First-principles data

r2SCAN-D4//ωB97X-D3(BJ) gives gaseous Ti(OMe)4(NHMe2) (name: (dimethylamine)tetramethoxotitanium) (remark: not checked against measurements; DFT may falsely share the charge between the ion's pieces) an ionization energy (adiabatic, cation in loosely held pieces) of 7.24 eV.
ωB97M-V//ωB97X-D3(BJ) gives gaseous PMe(SiMe3) (name: methyl(trimethylsilyl)phosphorus) (remark: not checked against measurements) an adiabatic ionization energy (rearranged cation) of 6.87 eV.
ωB97M-V//ωB97X-D3(BJ) gives gaseous Ti(iPr)3 (name: triisopropyltitanium) (remark: not checked against measurements) an adiabatic ionization energy (rearranged cation) of 5.31 eV.
B2GP-PLYP-D3(BJ)//ωB97X-D3(BJ) gives gaseous Fe(CO)3(py) (name: tricarbonyl(pyridine)iron) (remark: not checked against measurements; spin-contaminated; a ground state's spin is unsure) an adiabatic ionization energy (AIE) of 6.01 eV.
ωB97M-V//ωB97X-D3(BJ) predicts that gaseous La(OEt)2 (name: diethoxolanthanum) (remark: not checked against measurements) has an adiabatic ionization energy (AIE) of 4.67 eV.
ωB97M-V//ωB97X-D3(BJ) gives gaseous Co(CO)2(NO)(NH3) (name: amminedicarbonyl(nitrosyl)cobalt) (remark: not checked against measurements; unsure, as CCSD(T) disagrees; spin-contaminated) an adiabatic ionization energy (AIE) of 6.61 eV and a vertical detachment energy (VDE) of the anion as a loosely bound fragment complex of 2.18 eV.
ωB97M-V//ωB97X-D3(BJ) gives gaseous WCl4(py) (name: tetrachloro(pyridine)tungsten) (remark: not checked against measurements) an adiabatic ionization energy (AIE) of 7.44 eV.
B2GP-PLYP-D3(BJ)//ωB97X-D3(BJ) predicts that gaseous SeH(NiPr2) (name: (diisopropylamido)hydridoselenium) (remark: not checked against measurements; the ion is at best metastable) has an adiabatic ionization energy (AIE) of 7.18 eV.